Task: estimate the RPBE result for Si substituting for Ni at the Σ5 (310)[001] symmetric tilt grain boundary in fluorite NiSi₂ (0.92 nm² per antisite atom) (remark: not checked against measurements).
Answer: ΔE_seg for the lowest-energy segregation site, bulk NiSi₂ substitutional reference (negative = attractive) -1.32 eV

Q: What does PBE0-D3(BJ) give for the gas-phase reaction Al(N(CH3)2)2F → Al(N(CH3)2)(CH3N)F + CH3 (remark: not checked against measurements)?
A: The reaction enthalpy at 298 K is 355.3 kJ/mol and the reaction entropy at 298 K and 1 bar is 190 J/(mol K).

Task: estimate the r2SCAN result for F interstitial in amorphous In-Zn-O (In:Zn = 1:5) (site of a threefold-coordinated fluoride anion at charge -1, F–Zn distances of 2.07, 2.10 and 2.31 Å, Fermi energy at the conduction band edge, with respect to ½F₂) (remark: a learned potential made the glass; not checked against measurements; one site in one model).
Answer: energy of formation for charge state -1 -2.56 eV

Q: What does a mean-field microkinetic model on rev-vdW-DF2 (worse than guessing on published processes) give for molybdenum thermal ALD on the Mo(110) surface by alternating MoCl₄ and B₂H₆ pulses (doses: 10 Pa for 2 s then 100 Pa for 10 s, with 5 s purges) (remark: this model missed its lab check; self-limited growth, with solid MoB2 favoured)?
A: The net Mo GPC at 100 °C is 0.23 atoms/nm².

Q: What does r2SCAN give for a Ga atom (bonded to 5 O at 1.87 to 2.17 Å) in amorphous InGaZnO4 of low density (5.24 g/cm³) (defect-free, quenched sample 6) (remark: such values missed their lab check; a learned potential made the glass)?
A: The ⁷¹Ga quadrupole coupling C_Q (eQV_zz/h) is 5.6 MHz and the ηQ is 0.88.

Task: estimate the r2SCAN result for a Ga atom (with a share of the trapped electrons; neighbours O at 1.85, 1.90, 2.04 and 2.31 Å; nearest metal Ga at 2.46 Å; 1.59 Å from the defect) at an O vacancy (charge 0; the missing O was bonded to 3 Ga; nearest metals Ga at 1.5 Å, Ga at 1.6 Å, Ga at 2.2 Å, Ga at 3.5 Å and Ga at 3.9 Å) in amorphous InGaO_x (In/Ga = 1/5) (remark: not checked against measurements; a learned potential made the glass; with the core hole its sign may differ).
Answer: Ga 1s XPS binding energy shift (initial-state approximation) referenced to the mean of all Ga sites in the defect-free film -0.18 eV and initial-state Ga 1s core-level binding energy shift relative to the same atom in the defect-free structure 0.19 eV

Q: What does r2SCAN give for an H atom (neighbours Zn at 1.65 Å (which has 3 O), Zn at 1.80 Å (3 O); nearest O at 2.51 and 2.60 Å) at interstitial H (charge -1; as H on metal; nearest metals Zn at 1.6 Å, Zn at 1.8 Å, Zn at 2.6 Å, Ga at 2.9 Å and Zn at 3.2 Å) in amorphous GaZnO_x (Ga/Zn = 1/5) (remark: such values missed their lab check, which had only other elements; a learned potential made the glass; usually not the lowest form at this charge)?
A: The ²H quadrupole coupling constant C_Q is 0.074 MHz and the ηQ is 0.10.

Q: What does LC-ωPBE-D3(BJ)/SMD//B3LYP-D4 give for Ti–O bond cleavage in TiF₃-OTi(OH)₃ (a cluster model of TiO₂) by HF together with H₃O⁺ in aqueous solution (1 M pre-complexed etchant, +3 explicit H2O, new metal-ligand bond forms first) (remark: this method missed its lab check; includes the metal's uptake of water; the metal may hold too few waters; forms with a further bridge, which can be much lower, were left out)?
A: The free energy of the pre-reaction complex with respect to the isolated reactants at 25 °C is -30.9 kJ/mol, the relative Gibbs energy of TS1 (Ti-F bond forming and H transfer, 25 °C, separated reactants taken as zero) is -14.0 kJ/mol, the Gibbs energy with respect to the infinitely separated reactants of the intermediate with the bond intact and a new group other than water coordinated to the metal at 25 °C is -65.6 kJ/mol, the ΔG‡(TS2) with respect to the separated reactants for Ti–O bond scission at 25 °C is -31.6 kJ/mol and the free energy of the product complex with respect to the isolated reactants at 25 °C is -45.4 kJ/mol.

Task: estimate the scalar-relativistic CCSD(T) result for an isolated pair of neutral S and Os atoms (lowest electronic state found, relative to the separate atoms) (remark: not checked against measurements; lacks spin-orbit coupling, which matters here).
Answer: interaction energy at a separation of 1.6 Å 1.737 eV, interaction energy at a separation of 1.8 Å -2.609 eV and interaction energy at a separation of 2 Å -3.994 eV

Task: estimate the r2SCAN result for an O atom (bonded to 2 In and 2 Ga at 1.88 to 2.45 Å) in amorphous In-Ga-Zn oxide (In:Ga:Zn = 2:2:1) (defect-free, quenched sample 6) (remark: such values missed their lab check; a learned potential made the glass).
Answer: ¹⁷O quadrupolar coupling constant C_Q 4.44 MHz and ηQ 0.55

Q: What does r²SCAN with half a core hole give for an O atom (neighbours Zn at 1.98 Å (which has 4 O), In at 2.07 Å (4 O), Zn at 2.09 Å (4 O), Zn at 2.13 Å (4 O); 2.54 Å from the defect) at an O vacancy (charge +2; the missing O was bonded to 2 In and 2 Zn; nearest metals In at 2.5 Å, Zn at 2.6 Å, Zn at 2.6 Å, Zn at 2.6 Å and In at 2.7 Å) in amorphous oxide with a metal composition of In:Ga:Zn = 5:1:6 (remark: such values missed their lab check; a learned potential made the glass)?
A: The chemical shift of the O K absorption edge onset vs. the same atom with the defect absent is -0.56 eV and the O K-edge absorption centroid shift relative to the same atom without the defect is -0.30 eV.

Q: What does ωB97M-V/SMD//B3LYP-D4 give for the aqueous GaCl₂(H₂O)-NH₂ + H₃PO₄ reaction (Ga–N cleavage, GaN cluster model) (3 additional explicit water molecules, 1 M etchant, pathway in which the metal first binds the incoming group) (remark: this method missed its lab check; the change with temperature is unreliable; the metal has fewer neighbors than in many solids, so may react far more easily than its film; the metal may hold too few waters; ωB97M-V's barriers on metals are below measured ones)?
A: The activation free energy at 80 °C (largest rise from the reactants or any earlier minimum) is 63.9 kJ/mol, the log10 of the reaction rate per bond in 1/s from the Eyring equation at 80 °C with 1 M etchant is 3.4, the activation free energy at 160 °C (largest rise from the reactants or any earlier minimum) is 81.4 kJ/mol and the log10 of the reaction rate per bond in 1/s from the Eyring equation at 160 °C with 1 M etchant is 3.1.

Task: estimate the PBEsol (partly with r²SCAN force constants) + T-matrix and Boltzmann transport result for nitrogen in an interstitial position (Nᵢ) in corundum (alumina) (direction-averaged, q = -3, n_def = 1e20 cm⁻³, carrier-phonon scattering not included) (remark: the same calculation in r2SCAN missed its lab check on dopants that give free carriers; the defect's scattering is probably a little low).
Answer: lattice thermal conductivity κL at 300 K for a boundary mean free path of 20 nm 9.65 W/(m K), lattice thermal conductivity κL at 300 K for a boundary mean free path of 100 nm 14.9 W/(m K) and lattice thermal conductivity κL at 300 K for a boundary mean free path of 1000 nm 22.2 W/(m K)

Q: What does r²SCAN+rVV10 give for Al-doped monoclinic HfO₂ (P21/c) with Al on 6.25% of cation sites and charge-compensating vacancies on 1.56% of O sites (in-plane lattice fixed to the polar phase's (001) plane at +2% biaxial strain, most stable orientation of this phase, one Hf₃₀Al₂O₆₃ special quasirandom structure)?
A: The average Bader charge of Al is 2.59 e, the average Bader charge of Hf is 2.72 e and the average Bader charge of O is -1.38 e.

Q: What does HSE06 on r²SCAN geometries give for an O atom (bonded to 2 Ga and 2 Zn; 2.69 Å from the defect) at interstitial H (charge +1; as a hydroxyl; nearest metals Zn at 2.2 Å, Zn at 2.4 Å, Zn at 2.4 Å, Ga at 2.6 Å and Zn at 2.8 Å) in amorphous In-Ga-Zn oxide (In:Ga:Zn = 1:3:6) (remark: such values missed their lab check; a learned potential made the glass; includes a lasting rearrangement of the glass)?
A: The ¹⁷O quadrupolar coupling constant C_Q is -2.96 MHz.

Task: estimate the r²SCAN with HSE06 band edges result for arsenic on the zirconium site (As_Zr) in monoclinic zirconia [P2₁/c] (remark: this method missed its lab check).
Answer: most positive stable charge state 1 e and lowest stable charge state q -1 e